Computed values

r²SCAN ΔSCF on r²SCAN+rVV10 geometries gives an O atom (in Cl3MoO; bonded to Mo) of the adsorbed product of the step O-H* + MoOCl4 → O-MoOCl3* + HCl on hydroxylated α-Al2O3(0001), with 15.3 bridging OH per nm² (coverage 0.73 per nm²) (remark: its lab check passed, but had no case like this; the product may have lower forms) an O 1s initial-state shift vs. the substrate line of 2.21 eV.
r²SCAN ΔSCF on r²SCAN+rVV10 geometries predicts that an O atom (in Cl2HfO; bonded to Hf; accepting an H bond from O) of the adsorbed product of the step O-HfCl3* + O → O-HfOCl2* + Cl (earlier: HfCl4 binds at O-H and loses Cl as HCl) on α-cristobalite SiO2(101) with 4.9 Q³ silanols/nm² (adsorbate coverage of 0.61 per nm²) (remark: not checked against measurements; the product may have lower forms; about the mean of a spin-split line) has an initial-state term of ΔE_B(O 1s) relative to O attached to 2 H in H2O gas of 1.26 eV.